First-principles data

compound	system	functional	remark	result
amorphous HfO2 with 6.7×10¹⁴ OH/cm²	reaction O-H* + Hf(NMe2)4 → O-Hf(NMe2)3* + HNMe2 (Hf(NMe2)4 = tetrakis(dimethylamido)hafnium) at a full inhibitor layer of FC6H4NH2 (bound by FC6H4NH2 + OH* → C6H5NF* + H2O; 3.3 per nm²), in-plane cell area 1.19 nm², pressure of the gas 10 Pa	transition-state theory on HSE06-D3(BJ)//r2SCAN+rVV10	not checked against measurements; a surface atom is drawn up, over an unknown barrier; from a constrained structure, not a true saddle; one patch of a glass that a learned potential made; the inhibitors move aside, over an unknown barrier; with estimated vibrations	Arrhenius activation energy of the reaction from the adsorbed state at 250 °C 1.21 eV; lg(k/s⁻¹) for the reaction starting from the adsorbed state, 250 °C -1.7; log10 of the rate constant of the reverse reaction in s⁻¹ at 250 °C 9.3; log10 of the reactive sticking probability at 250 °C -13.7
F-terminated amorphous Al2O3 (7.2 F nm⁻²)	reaction F* + MoCl5 → Cl* + MoFCl4 at a full inhibitor layer of aniline (bound by aniline → aniline*; 0.9 per nm²), in-plane cell area 1.11 nm², pressure of the gas 10 Pa	transition-state theory on rev-vdW-DF2//r2SCAN+rVV10	not checked against measurements; from a constrained structure, not a true saddle; one patch of a glass that a learned potential made; the products lie above the transition state; the slab has a lower form; with estimated vibrations	common logarithm of the net per-site reaction rate in s⁻¹ at 250 °C, competition from other reactions ignored -0.9; common logarithm of the net per-site reaction rate in s⁻¹ at 400 °C, competition from other reactions ignored -1.0; common logarithm of the net per-site reaction rate in s⁻¹ at 550 °C, competition from other reactions ignored -1.1
bare Ru(0001)	tricarbonyl(trimethylenemethane)ruthenium adsorbed on a full inhibitor layer of pinacolborane (bound by HBpin → BC6H12O2* + ½ H2; 2.5 per nm²), 1.57 nm² cell	optB88-vdW//r2SCAN+rVV10	not checked against measurements	non-dissociative adsorption energy (negative if bound) -0.54 eV
amorphous SiO2 with 4.1×10¹⁴ OH/cm²	reaction [C2H3O2]* + CoCp(CO)2 → [C2H3O2]Co(C5H5)(CO)* + CO (CoCp(CO)2 = dicarbonyl(cyclopentadienyl)cobalt) at a full inhibitor layer of acetic acid (bound by AcOH + OH* → C2H3O2* + H2O; 3.4 per nm²), less one molecule per cell,, in-plane cell area 1.45 nm², pressure of the gas 10 Pa	transition-state theory on r2SCAN+rVV10	not checked against measurements; a structure isn't fully relaxed; one patch of a glass that a learned potential made; the slab has a lower form; with estimated vibrations	E_a,des of the gaseous product at 250 °C (Arrhenius) 0.22 eV; log10 of the frequency factor for desorption of the gaseous product in s⁻¹ at 250 °C 14.8; log10 of the first-order rate constant for desorption of the gaseous product in s⁻¹ at 250 °C 12.7
bare tungsten(110)	reaction Si(OH)(OtBu)3 → Si(OH)(OtBu)2* + OtBu* (Si(OH)(OtBu)3 = tris(tert-butoxy)(hydroxy)silane) at a full inhibitor layer of butanethiol (bound by BuSH → C4H9S* + ½ H2; 6.1 per nm²), less one molecule per cell,, in-plane cell area 1.48 nm², pressure of the gas 10 Pa	transition-state theory on optB88-vdW//r2SCAN+rVV10	not checked against measurements; a surface atom is drawn up, over an unknown barrier; from a constrained structure, not a true saddle; the reference layer relaxed to a lower form; with estimated vibrations	Arrhenius activation energy of the reaction from the adsorbed state at 250 °C 7.01 eV; lg(k/s⁻¹) for the reaction starting from the adsorbed state, 250 °C -56.0; log10 of the reactive sticking probability at 250 °C -67.1
bare TiN(100)	reaction MoO2Cl2 → MoO2Cl* + Cl* at a full inhibitor layer of hexafluoroacetylacetone (enol) (bound by Hhfac → C5HO2F6* + ½ H2; 2.8 per nm²), less one molecule per cell,, 1.78 nm² cell	rev-vdW-DF2//r2SCAN+rVV10	not checked against measurements; its electronic state is in doubt	ΔE‡ relative to the separated reactants -1.60 eV; activation barrier from the adsorbed state 0.65 eV; transition-state destabilization by the inhibitor (positive if raised), inhibited minus uninhibited surface at their respective best sites 1.65 eV; energy change of reaction from isolated reactants to adsorbed products -1.73 eV
H-terminated Si(100)-(2×1), one H per surface dimer atom	tetraisopropoxohafnium adsorbed, in-plane cell area 2.36 nm², pressure of the gas 10 Pa	transition-state theory on optB88-vdW//r2SCAN+rVV10	not checked against measurements	log10(θ) at adsorption-desorption equilibrium for the intact molecule, 250 °C, reactions ignored -6.3
amorphous Si3N4 film surface with NH2 and NH site densities of 4.3 and 4.3 nm⁻², respectively	tetrakis(dimethylamido)hafnium adsorbed on a full inhibitor layer of benzoic acid (bound by PhCOOH + NH2* → C7H5O2* + NH3; 4.3 per nm²), less one molecule per cell,, in-plane cell area 1.16 nm², pressure of the gas 10 Pa	transition-state theory on HSE06-D3(BJ)//r2SCAN+rVV10	not checked against measurements; one patch of a glass that a learned potential made; the slab has a lower form; with estimated vibrations	log10(θ) at adsorption-desorption equilibrium for the intact molecule, 250 °C, reactions ignored -8.1
Cu2O(100) with 5.6 bridging OH per nm² (a model of copper's native oxide), carrying the product of Ru(cymene)(chd) → C16H21Ru* + H* (by C-H scission, and then H2O leaves to the gas, taking the surface's OH with it)	reaction Ru(cymene)(C6H7)* + H2 → Ru(C6H7)(H2)* + cymene (with the co-reactant's H-H bond parted), in-plane cell area 1.43 nm², pressure of the gas 10 Pa	transition-state theory on HSE06-D3(BJ)//r2SCAN+rVV10	not checked against measurements; a lower path may exist; crowded by its periodic images; from a constrained structure, not a true saddle; the precursor's own reaction is doubtful; with estimated vibrations	common logarithm of the net per-site reaction rate in s⁻¹ at 150 °C, competition from other reactions ignored -15.7; common logarithm of the net per-site reaction rate in s⁻¹ at 250 °C, competition from other reactions ignored -11.9; common logarithm of the net per-site reaction rate in s⁻¹ at 350 °C, competition from other reactions ignored -9.4; common logarithm of the net per-site reaction rate in s⁻¹ at 450 °C, competition from other reactions ignored -7.5
bare Cu(111)	triethylaluminium adsorbed on a full inhibitor layer of aniline (bound by aniline → C6H6N* + ½ H2; 5.4 per nm²), less one molecule per cell,, 1.48 nm² cell	r2SCAN+rVV10	-	shortest Al–C distance between the molecule and an inhibitor (Al in the molecule, C in the inhibitor) 2.58 Å; Δz of the precursor's Al from the undisturbed layer's top heavy atom, positive above it 1.9 Å; sum of the Bader net atomic charges over the adsorbed molecule -0.01 e
theta-TaN(0001), NH-terminated, with NH filling all sites of the next N layer	bis(ethylcyclopentadienyl)ruthenium adsorbed, in-plane cell area 0.89 nm², pressure of the gas 10 Pa	transition-state theory on optB88-vdW//r2SCAN+rVV10	not checked against measurements; a structure isn't fully relaxed; crowded by its periodic images; its electronic state is in doubt	log10(θ) at adsorption-desorption equilibrium for the intact molecule, 250 °C, reactions ignored -2.9
wurtzite CoO(0001) with 5.7 bridging OH per nm² (a model of cobalt's native oxide)	reaction O-[C6H11]* + MoO2Cl2 → O-MoOCl2(O[C6H11])* at a full inhibitor layer of 3-hexyne (bound by hexyne + H* → C6H11*; 2.8 per nm²), 1.40 nm² cell, gas at 10 Pa	transition-state theory on optB88-vdW//r2SCAN+rVV10	not checked against measurements; an unconfirmed saddle; its electronic state is in doubt; the product can fall back, so it assumes a further step that takes 1 s; this method nearly closes the oxide's gap; with estimated vibrations	common logarithm of the net per-site reaction rate in s⁻¹ at 250 °C, competition from other reactions ignored -10.4; common logarithm of the net per-site reaction rate in s⁻¹ at 400 °C, competition from other reactions ignored -11.0; common logarithm of the net per-site reaction rate in s⁻¹ at 550 °C, competition from other reactions ignored -11.3
bare RuO2(110)	tetrakis(dimethylamido)hafnium adsorbed, 1.18 nm² cell	rev-vdW-DF2//r2SCAN+rVV10	this method missed its lab check on desorption; its electronic state is in doubt; r2SCAN+rVV10's magnetism here may be an artefact	non-dissociative adsorption energy (negative if bound) -4.06 eV
Mo native oxide, modeled as a-MoO3 with 4.1 OH/nm²	reaction [C2H5O]* + MoO2Cl2 → Cl* + [C2H5O]MoO2Cl at a full inhibitor layer of ethanol (bound by EtOH + OH* → C2H5O* + H2O; 3.4 per nm²), less one molecule per cell,, in-plane cell area 1.46 nm², pressure of the gas 10 Pa	transition-state theory on HSE06-D3(BJ)//r2SCAN+rVV10	not checked against measurements; from a constrained structure, not a true saddle; in the adsorbed product the ligand only bridges to the surface; one patch of a glass that a learned potential made; the constraint may raise the top; the products lie above the transition state; with estimated vibrations	log10 of the rate constant of the reverse reaction in s⁻¹ at 400 °C 9.7
(110)-oriented Mo with a (2×1) superstructure of O in threefold hollows (one O per two surface Mo atoms)	reaction Hf(NEtMe)4 → C12H31HfN4* + H* (by C-H scission, on the surface's metal atoms; Hf(NEtMe)4 = tetrakis(ethylmethylamido)hafnium), lateral cell area: 1.12 nm²	RPBE//r2SCAN+rVV10	r2SCAN+rVV10 missed its lab check on barriers; crowded by its periodic images; other bonds change too	activation barrier from the adsorbed state 0.23 eV; ΔE‡ relative to the separated reactants 1.76 eV